With PBE, we obtain for TiGeSi (C2/c) (+1% uniaxial strain along [001]) a lattice parameter along the a axis of 4.935 angstrom, a b of 8.467 angstrom, a lattice parameter c of 5.046 angstrom, a density ρ of 5.395 g/cc, an average nearest-neighbor distance of 2.607 angstrom and a shortest Ti–neighbor distance in the first coordination shell of 2.612 angstrom.